hybrid DFT (HSE06) predicts that Al substituting for Ge in Ge2SiN4 (I-42d) (12.5% Al) has a computed widest gap near the Fermi level of 3.810 eV, a computed gap between filled and empty levels of 0.000 eV, a net spin moment of the cell of 1 μB and a largest spin moment on one atom of 0.099 μB.